First-principles data

Formula  Symmetry  Case  Functional  Remark  Electron effective mass m* [m_e]
cesium osmium fluoride CsOsF6  #166  +1% strain along the [1-100] axis, no transverse cell relaxation  DFT-r2SCAN  doubtful  5.57